Calculated properties

Al₃Ag₂Ni (P4/mmm, tetragonal) by PET-OMat-S (machine-learned potential) => Voigt–Reuss–Hill shear modulus 25.22 GPa, aggregate Young's modulus Y (VRH) 69.92 GPa, elastic stiffness constant C11 146.4 GPa, elastic stiffness constant C12 96.02 GPa, elastic stiffness constant C13 90.52 GPa, elastic stiffness constant C33 103.4 GPa
VTl₃Se₃S (R3m, rhombohedral) by MACE-MPA-0 (machine-learned potential) => Voigt–Reuss–Hill shear modulus 9.24 GPa, aggregate Young's modulus Y (VRH) 24.53 GPa, highest Gamma-point phonon wavenumber of the calculated cell 435.1 cm-1, E_mix (ref. Tl₃VSe₄ and Tl₃VS₄, both I4̄3m) -3.344 meV per atom, Poisson's ratio νH in the Hill approximation 0.327, longitudinal acoustic velocity (polycrystalline average) 2.324 km/s
ZrHfCo₄Si₂Ge₂ (Amm2, orthorhombic) by MACE-MPA-0 (machine-learned potential) => Voigt–Reuss–Hill shear modulus 80.35 GPa, aggregate Young's modulus Y (VRH) 208.5 GPa, highest Gamma-point phonon wavenumber of the calculated cell 407.6 cm-1, E_mix (ref. Co₄HfZrSi₄ and Co₄HfZrGe₄, both Cmmm) 0.991 meV per atom, Poisson's ratio νH in the Hill approximation 0.297, longitudinal acoustic velocity (polycrystalline average) 5.776 km/s
Hf2ZrCN2 (I4/mmm) by MACE-MPA-0 (machine-learned potential) => Voigt–Reuss–Hill shear modulus 165.9 GPa, aggregate Young's modulus Y (VRH) 414.3 GPa, elastic stiffness constant C11 484.4 GPa, elastic stiffness constant C12 173.2 GPa, elastic stiffness constant C13 153.6 GPa, elastic stiffness constant C33 547.5 GPa
Al₂InScO₆ (R3, rhombohedral) by MACE-MPA-0 (machine-learned potential) => Voigt–Reuss–Hill shear modulus 91.13 GPa, aggregate Young's modulus Y (VRH) 235.6 GPa, highest Gamma-point phonon wavenumber of the calculated cell 662.7 cm-1, E_mix (ref. InAlO₃ and ScAlO₃, both R32) 4.225 meV per atom, Poisson's ratio νH in the Hill approximation 0.293, longitudinal acoustic velocity (polycrystalline average) 8.006 km/s
Co₄Mo₃VSi₄ (P4̄3m, cubic) by PET-OMat-S (machine-learned potential) => Voigt–Reuss–Hill shear modulus 81.57 GPa, aggregate Young's modulus Y (VRH) 214.3 GPa, highest Gamma-point phonon wavenumber of the calculated cell 365.8 cm-1, E_mix (ref. VCoSi and MoCoSi, both F4̄3m) -15.47 meV per atom
YLuCl6 (C2) by PET-OMAD-S+D3(BJ) (machine-learned potential) => Voigt–Reuss–Hill shear modulus 7.26 GPa, aggregate Young's modulus Y (VRH) 18.00 GPa, highest Gamma-point phonon wavenumber of the calculated cell 261.9 cm-1
WMoBa₂O₈ (I4̄, tetragonal) by PET-OMAD-S (machine-learned potential) => Voigt–Reuss–Hill shear modulus 24.53 GPa, aggregate Young's modulus Y (VRH) 64.76 GPa, elastic stiffness constant C11 93.44 GPa, elastic stiffness constant C12 55.24 GPa, elastic stiffness constant C13 41.75 GPa, elastic stiffness constant C33 80.70 GPa
GaIn₄Sb₅ (Imm2, orthorhombic) by MACE-MPA-0 (machine-learned potential) => Voigt–Reuss–Hill shear modulus 18.90 GPa, aggregate Young's modulus Y (VRH) 49.34 GPa, Poisson's ratio νH in the Hill approximation 0.305, empirically estimated Vickers hardness 2.854 GPa, longitudinal acoustic velocity (polycrystalline average) 3.523 km/s, isotropic aggregate VS 1.865 km/s
Al₄Cu₂NiRu (Cmmm, orthorhombic) by PET-OMat-S (machine-learned potential) => Voigt–Reuss–Hill shear modulus 63.52 GPa, aggregate Young's modulus Y (VRH) 166.9 GPa
ZnHg₃MgTe₅ (Imm2, orthorhombic) by PET-OMat-S (machine-learned potential) => Voigt–Reuss–Hill shear modulus 14.44 GPa, aggregate Young's modulus Y (VRH) 38.02 GPa, Poisson's ratio νH in the Hill approximation 0.316, longitudinal acoustic velocity (polycrystalline average) 2.913 km/s, isotropic aggregate VS 1.510 km/s, ΘD (elastic) 154.0 K
Zr₂PbBaO₆ (Pmm2, orthorhombic) by DFT-PBE => Voigt–Reuss–Hill shear modulus 64.42 GPa, aggregate Young's modulus Y (VRH) 165.4 GPa, Poisson's ratio νH in the Hill approximation 0.284
Ni₃Fe₂Mn (Pmmm, orthorhombic) by PET-OMat-S (machine-learned potential) => Voigt–Reuss–Hill shear modulus 63.06 GPa, aggregate Young's modulus Y (VRH) 155.2 GPa, Poisson's ratio νH in the Hill approximation 0.231, longitudinal acoustic velocity (polycrystalline average) 4.654 km/s, isotropic aggregate VS 2.753 km/s, ΘD (elastic) 403.4 K
Cd₄STeSe₂ (Pm, monoclinic) by PET-OMat-S+D3(BJ) (machine-learned potential) => Voigt–Reuss–Hill shear modulus 13.99 GPa, aggregate Young's modulus Y (VRH) 38.32 GPa, highest Gamma-point phonon wavenumber of the calculated cell 260.5 cm-1, E_mix (ref. Cd₄SSe₃ and Cd₄STe₃, both Pmm2) 5.722 meV per atom, Poisson's ratio νH in the Hill approximation 0.369, longitudinal acoustic velocity (polycrystalline average) 3.514 km/s
ZnMgSi₂O₆ (R3, rhombohedral) by rigid-ion Morse (force field) => Voigt–Reuss–Hill shear modulus 78.34 GPa, aggregate Young's modulus Y (VRH) 207.1 GPa, elastic stiffness constant C11 369.2 GPa, elastic stiffness constant C12 159.9 GPa, elastic stiffness constant C13 82.16 GPa, elastic stiffness constant C33 364.0 GPa
ZnCdMg₂O₄ (P3m1, trigonal) by SevenNet-l3i5 (machine-learned potential) => Voigt–Reuss–Hill shear modulus 35.73 GPa, aggregate Young's modulus Y (VRH) 96.62 GPa, elastic stiffness constant C11 155.9 GPa, elastic stiffness constant C12 84.24 GPa, elastic stiffness constant C13 81.89 GPa, elastic stiffness constant C33 173.9 GPa